When an ordered monolayer of the sulfonic acid C8H18O3S (R-SO3H → RSO3* + ½ H2, R = octyl) on bare Mo(110) substrate is calculated with BEEF-vdW on rev-vdW-DF2 geometries (remark: not checked against measurements; a small difference, which magnifies errors), the differential reaction energy per molecule from 3.58 to 4.09 molecules/nm² (negative = favorable) is -2.8 eV and the differential reaction energy per molecule from 4.09 to 4.77 molecules/nm² (negative = favorable) is -1.9 eV.

We ran RPBE ΔSCF on r2SCAN+rVV10 geometries on a surface Co atom (bonded to 7 Si, and to S of the adsorbate; 0.3 Å below the adsorbate-free surface's top heavy atom) beside intact adsorbed EtSH on pristine CoSi$_2$(111) terminated by a complete Si–Co–Si triple layer (coverage 0.91 per nm²) (remark: its lab check passed, but had no case like this) and found that its cobalt 2p3/2 core-electron binding energy shift (ΔCEBE) from the same level in the substrate is -0.15 eV.

We ran HSE06 on Cu on Y's site in cubic Y2O3 (Ia-3) (on the 8a site with 6 O neighbours at a mean 2.28 Å, with the pure elements as reservoirs) (remark: a hybrid suits this metal reservoir poorly; not checked against measurements) and found that its defect formation energy at the valence band maximum (q = -2) is 14.93 eV.

We ran r2SCAN+rVV10 on the reaction Al(OCH3)* + F* + Si(CH3)3(OCH3)(g) → Al(OCH3)2* + SiF(CH3)3(g) at a top Al atom (originally bonded to 3 O and 3 F) on fluorinated α-Al$_2$O$_3$(0001) with 15.3×10¹⁴ F/cm² (1.37 nm² cell) (remark: not checked against measurements; a state may be metastable) and found that its ligand uptake energy (negative = exothermic) is -0.24 eV.

When solid Al(C2H6Se)Cl3 (C2H6Se has SMILES C[Se]C) (molecular crystal, space group Pbcm, 4 formula units per primitive cell) is calculated with r2SCAN-D4//rev-vdW-DF2 (remark: the same calculation in rev-vdW-DF2 missed its lab check on differences between like compounds; melting and decomposition are ignored; this method overstates metal-organics' vapor pressures, on average over tenfold), the log10 VP (Pa, 25 °C) is 1.3, the log10 VP (Pa, 75 °C) is 3.3, the log10 VP (Pa, 125 °C) is 4.9 and the T$_{sub}$(P$_{vap}$ = 1 Torr) is 317 K.

When interstitial N in titanium silicide TiSi (Pnma) is calculated with r2SCAN + defect scattering theory (remark: not checked against measurements; only the initial slope, as a whole at.% may add far less), the isotropic average of the dilute-limit defect resistivity per at.% is 79.9 μΩ cm per at.%, the residual resistivity increase per at.% of defects along [100], dilute limit is 76.7 μΩ cm per at.%, the b-axis residual resistivity per atomic percent in the dilute limit is 76.7 μΩ cm per at.% and the Δρ$_0$,c per at.% in the dilute limit is 86.3 μΩ cm per at.%.

When interstitial Fe in 4H-SiC (4H polytype, charge +1, spin 3/2, about C3v symmetry, nucleus: C with 4 Si at 1.88 to 1.89 Å, 4.99 Å from the atom with the most spin, mean of 3 alike) is calculated with HSE06, the A$_{iso}$(¹³C) is 1.09 MHz, the dipolar part of the ¹³C hyperfine interaction, (A∥ − A$_{iso}$)/2 is 0.24 MHz, the ∫(ρ↑ − ρ↓) dV over the atom's Voronoi cell is 0.003 electrons and the p contribution to the site's PAW-sphere spin magnetisation is 0.001 electrons.

We ran transition-state theory on rev-vdW-DF2//r2SCAN+rVV10 on the reaction [C2H3O2]* + Hf(NMe2)4 → NMe2* + [C2H3O2]Hf(NMe2)3* (Hf(NMe2)4 = tetrakis(dimethylamido)hafnium) at a full inhibitor layer of acetic acid (bound by AcOH → C2H3O2* + ½ H2; 6.7 per nm²) on clean copper (111) surface (1.48 nm² cell, gas at 10 Pa) (remark: not checked against measurements; a lower path may exist; from a constrained structure, not a true saddle; with estimated vibrations) and found that its log10[k(250 °C)/s⁻¹] for the adsorbed precursor state reacting is -18.8.

When Ir(acac)(CO)2 adsorbed on Al/Ir-terminated IrAl(110) (acac: acetylacetonate) is calculated with RPBE//rev-vdW-DF2 (remark: the same calculation in rev-vdW-DF2 missed its lab check), the E$_{ads}$ (negative if bound) is -0.92 eV and the formation energy w.r.t. Ir(s) + CH$_4$(g) + H$_2$O(g) + H$_2$(g) is 9.46 eV.

When gaseous Si(nBu)Cl3 (name: butyltrichlorosilane) is calculated with binary-encounter-Bethe (BEB) theory on Hartree-Fock orbitals with an ωB97M-V threshold (remark: not checked against measurements), the total electron ionization cross section at 12 eV is 0.129 Å², the total electron ionization cross section at 15 eV is 1.74 Å², the total electron ionization cross section at 20 eV is 6.75 Å², the total electron ionization cross section at 30 eV is 14.1 Å², the total electron ionization cross section at 50 eV is 20.3 Å² and the total electron ionization cross section at 70 eV is 21.6 Å².

When the gas-phase reaction GaMe2(NC4H8) → GaMe2 + NC4H8 (NC4H8: pyrrolidino) is calculated with a collision-limit estimate on ωB97M(2)//PBE0-D3(BJ) (remark: not checked against measurements), the log10(k∞,max/s⁻¹) at 200 °C is -18.1, the log10(k∞,max/s⁻¹) at 300 °C is -11.5 and the log10(k∞,max/s⁻¹) at 400 °C is -6.9.

We ran r2SCAN on r2SCAN+rVV10 geometries on a C atom (bonded to H and 2 C, and to Ru of the surface; one of 5 alike) of intact adsorbed benzaldehyde on adsorbate-free Ru(0001) (coverage 0.99 per nm²) and found that its Bader atomic charge q(C) in the electronic ground state is -0.09 e, its final-state Bader charge of C, including the core-hole charge is -1.22 e, its extra electrons in the adsorbate's Bader volumes with the core hole relative to the ground state (overestimate of charge transfer) is 0.86 and its max–min spread in initial-state C 1s chemical shifts among like atoms is 0.73 eV.